InAl2PAs2 [I-4m2], -2% uniaxial strain along [110] / r2SCAN meta-GGA / lowest optical phonon at the zone centre (negative if imaginary) 67.44 cm⁻¹ / mean lattice thermal conductivity at 300 K 21.81 W/(m K) / lattice thermal conductivity across the c axis at 300 K 25.59 W/(m K) / mean lattice thermal conductivity at 300 K with a single isotope of each element 21.85 W/(m K)
MgCN2 [R-3m], +0.5% uniaxial strain along [0001] / DFT-LDA / energy relative to the unstrained cell 0.263 meV/atom / uniaxial stress, positive in tension 1.887 GPa
CdZnGa4O8 [R3m, no. 160] / GGA-PBEsol (remark: doubtful) / mean electronic relative permittivity 4.670 / mean lattice thermal conductivity at 300 K 5.762 W/(m K) / lattice thermal conductivity across the c axis at 300 K 5.826 W/(m K) / lattice thermal conductivity along the c axis at 300 K 5.634 W/(m K) / mean lattice thermal conductivity at 300 K with a single isotope of each element 5.803 W/(m K) / long-wavelength refractive index (mean over directions) 2.161
BaSrAl4S4Se4 [C222, no. 21] / GGA-PBEsol / volume 25.5 Å³ per atom
Zr2CuAl [I4/mmm, no. 139] / AM05 / formation energy -0.26 eV per atom
HgSb2S2Cl2 [C2/m, no. 12] / rSCAN / mean electron effective mass 0.27 electron masses
Ba2In2O5 [P21/c] / GGA-PBEsol / formation energy -1.96 eV per atom
Na2CdSiSe4 [I-42m, no. 121] / r2SCAN meta-GGA / lowest optical phonon at the zone centre (negative if imaginary) 54.14 cm⁻¹ / mean electronic relative permittivity 5.442 / long-wavelength refractive index (mean over directions) 2.333 / birefringence (extraordinary less ordinary index) 0.310
TiPt5 [Cmmm, no. 65] / HSE06 hybrid DFT / bulk modulus 262 GPa
ScNiAl [P63/mmc, no. 194] / r2SCAN meta-GGA / volume 15.9 Å³ per atom
SnGe7C2 [I-4m2, no. 119], -1% isotropic strain within the (100) plane / GGA-PBEsol / energy relative to the unstrained cell 2.159 meV/atom / mean in-plane stress, positive in tension -1.700 GPa
Mg4STe3 [Pmm2, no. 25] / r2SCAN meta-GGA / lattice constant a 4.428 Å / lattice constant b 8.919 Å / lattice constant c 6.201 Å / density 3.472 g/cm³ / mean distance to the nearest neighbour 2.634 Å / mean distance from Mg to its 4 nearest neighbours 2.716 Å
Nb4V2Cu3Au [Amm2, no. 38] / GGA-PBEsol (remark: doubtful: it relaxed to a cell whose proportions differ from the given one's by over 8%) / transverse speed of sound in a polycrystal 2.437 km/s / elastic Debye temperature 332.4 K
Li2GeSe3 [Imm2] / rSCAN / volume 23.6 Å³ per atom
MoRu2IrAl2 [I4mm, no. 107] / PET-OMAD-S (machine-learned potential) / formation energy -0.54 eV per atom
CsInSe2 [I-4m2, no. 119] / MACE-MPA-0 (machine-learned potential) / volume 34.7 Å³ per atom
NiAs-type barium oxide, uniaxial ε_[1-100] = +2.4%, ε_⊥ = 0 / SCAN / calculated band gap 2.84 eV [measured: unstrained BaO (rocksalt, Fm-3m): band gap 4.0 eV]
KSbS2 [C2/c, no. 15], +0.75% uniaxial strain parallel to [010] / r2SCAN meta-GGA / energy relative to the unstrained cell 0.068 meV/atom / uniaxial stress, positive in tension 0.086 GPa
CdMgSSe [R3m, no. 160] / r2SCAN meta-GGA (remark: without LO-TO splitting) / highest zone-center phonon frequency 365 cm⁻¹
CuInI4 [I-4, no. 82] / GGA-PBEsol / elastic Debye temperature 109.1 K
Ge5Si [I-4m2, no. 119] / HSE06 hybrid DFT / calculated smallest direct gap 1.047 eV
Au6InSn [P-6m2, no. 187] / MACE-MPA-0 (machine-learned potential) / volume 19.4 Å³ per atom
Y6BiO12 [R-3, no. 148], -4.5% isotropic strain within the (11-20) plane / r2SCAN meta-GGA / volume 13.3 Å³ per atom
AgNi2VS4 [P-42m, no. 111], +2.4% uniaxial strain parallel to [110] / HSE06 hybrid DFT / largest spin moment on one atom 0.966 μB / energy relative to the unstrained cell 1.504 meV/atom / uniaxial stress, positive in tension 0.916 GPa
NaSnAs [P3m1, no. 156] / PET-OMat-S+D3(BJ) (machine-learned potential) / lowest optical phonon at the zone centre (negative if imaginary) 123.2 cm⁻¹
BaCd3Sn2O8 [Pm, no. 6] / HSE06 hybrid DFT (remark: doubtful: it includes the strain energy of another functional's geometry) / energy of mixing from Ba2SnO4 and Cd2SnO4 in the Pbam structure 29.01 meV/atom
SbAsP2 [Cm, no. 8] / HSE06+D3(BJ) (remark: doubtful: it relaxed to a cell whose proportions differ from the given one's by over 8%) / calculated band gap 0.00 eV
TaPd6In [P4/mmm, no. 123] / HISS / calculated band gap 0.00 eV
Cd3HgTe4 [R3m, no. 160] / Stillinger-Weber (force field) (remark: without LO-TO splitting) / highest zone-center phonon frequency 202 cm⁻¹
Co2GaAl [P4/mmm, no. 123] / r2SCAN meta-GGA / formation energy -0.36 eV per atom
V6NiPt [Pm-3, no. 200] / r2SCAN meta-GGA / volume 13.1 Å³ per atom
W3TiN4 [P3m1, no. 156] / GGA-PBEsol / density 11.72 g/cm³ / mean distance to the nearest neighbour 1.950 Å / lattice constant a 2.967 Å / lattice constant c 12.18 Å / mean distance from the Ti site to its 4 nearest neighbours 1.913 Å